DFT results

| formula | space group | case | theory | remark | result | observed |
|---|---|---|---|---|---|---|
| trigonal NiGa3 | #164 | - | r²SCAN | - | volume per atom 16 Å³ per atom | - |
| PbBiVO5 | C2/m | - | HSE | - | calculated direct gap E_g^dir 3.92 eV | - |
| hexagonal Ce2Os3Ir | #194 | - | GGA-PBE | - | theoretical density 15.59 g/cm³; energy relative to competing phases 22 meV per atom; cohesive energy per atom 7.24 eV per atom; electronic DOS g(E_F) 1.28 per eV per atom | - |
| trigonal Ni2MnO3 | #164 | - | r2SCAN+U | - | volume per atom 10 Å³ per atom | - |
| Li2Ti3O6 | C2/m | - | r²SCAN | the magnetic order is undecided | max. atomic moment 0.42 μ_B; magnetization 0.00 T; absolute spin polarisation at the Fermi level 0.0 %; energy by which FM order is favored over the best competing order -2 meV per magnetic atom | - |
| orthorhombic Cs4CoO2Te | #44 | - | r²SCAN | - | theoretical density 3.75 g/cm³; cohesive energy per atom 3.10 eV per atom | - |
| RbMgBi | P4/nmm | - | GGA-PBE | - | theoretical density 4.77 g/cm³; cohesive energy per atom 2.08 eV per atom | - |
| tetragonal ThAsN | #129 | NM calculation | r²SCAN | - | calculated bandgap 0.0 eV | - |
| tetragonal NaGaS2 | #122 | - | vdW-DF3-opt2 | - | net spin moment 0.0 μ_B/atom | - |
| cubic PbO (lead(II) oxide) | #198 | - | r2SCAN+rVV10 | - | shear modulus G 20 GPa; Young modulus 51 GPa | - |
| rhombohedral CaSnSe2 | #166 | - | DD-RSH-CAM with spin-orbit coupling | - | calculated bandgap 1.5 eV | - |
| monoclinic Gd2Y4O9 | #12 | - | GGA-PBE | - | max. atomic moment 6.78 μ_B; magnetization 0.00 T; energy by which FM order is favored over the best competing order -4 meV per magnetic atom | - |
| tetragonal K6Po2Te | #139 | - | r2SCAN+rVV10 | - | calculated bandgap 2.1 eV | - |
| trigonal LiAl2B2 | #156 | - | GGA-PBE | - | formation enthalpy -0.1 eV per atom | - |
| monoclinic Rb3K5Be8O12 | #6 | compare: mixture | LDA against the same mixture | - | LDA energy relative to the mixture of competing phases 14 meV per atom | - |
| tetragonal Rb2ScF5 | #123 | - | r2SCAN+rVV10 | - | formation enthalpy -3.7 eV per atom | - |
| hexagonal MoB2 (molybdenum diboride) | #194 | - | r²SCAN | - | formation enthalpy -0.4 eV per atom | MoB2 (phase not stated): formation enthalpy = -23 kcal/mol, or -0.332 eV/atom (298 K) |
| rhombohedral Sr4Pt5Ge3 | #146 | - | r²SCAN | - | theoretical density 8.66 g/cm³; energy relative to competing phases 108 meV per atom; cohesive energy per atom 4.81 eV per atom; electronic DOS g(E_F) 0.50 per eV per atom | - |
| monoclinic SrHf2O4F2 | #14 | - | r2SCAN+rVV10 | - | theoretical density 8.00 g/cm³; energy relative to competing phases 64 meV per atom; cohesive energy per atom 7.10 eV per atom | - |
| monoclinic Li6Mn5O12 | #5 | - | r2SCAN+U | - | net spin moment 0.1 μ_B/atom | - |
| MgMn3Sb2 | P4/nmm | - | r²SCAN | - | volume per atom 20 Å³ per atom | - |
| tetragonal Li7NdC2 | #123 | - | r2SCAN+rVV10 | - | formation enthalpy 0.0 eV per atom | - |
| monoclinic Y(CN2)I | #11 | - | r2SCAN+rVV10 | - | net spin moment 0.0 μ_B/atom | - |
| La2PoI4 | C2/m | - | r²SCAN | - | calculated bandgap 1.3 eV | - |
| orthorhombic CuSnVS4 | #74 | double counting: fixed, kelvin: 600 | PBEsol+DMFT at 600 K with a fixed double counting | - | magnetic-ion contribution to the states at the poorer edge of the DMFT gap (0 if there is no gap or a wide band sets it) 0.0 % | - |
| monoclinic CoF4 (cobalt tetrafluoride) | #14 | element: Li | r2SCAN+U | - | average lithium insertion voltage 6.64 V; Li intercalation capacity 97 mAh/g | - |
| cubic Ba2AlSbO6 | #225 | - | r2SCANh | - | calculated bandgap 3.3 eV | - |
| orthorhombic ThPb | #38 | - | r²SCAN | - | theoretical density 11.78 g/cm³; energy relative to competing phases 80 meV per atom; cohesive energy per atom 4.78 eV per atom; electronic DOS g(E_F) 0.71 per eV per atom | ThPb (tetragonal, related to α-ThSi2, I41/amd): density = 12.51 g/cm³ (X-ray density, X-ray powder diffraction) |
| tetragonal MgScS2 | #141 | NM calculation | r²SCAN | - | bulk modulus B 91 GPa | - |
| cubic Nb3Ni2Si | #227 | - | r²SCAN | - | formation enthalpy -0.4 eV per atom | - |
| monoclinic Li5Ni8Al5O18 | #12 | - | r2SCAN+U | - | formation enthalpy -2.2 eV per atom | - |
| CaBe(CO3)2 | C2 | - | an optimally tuned hybrid | - | calculated bandgap 9.7 eV | - |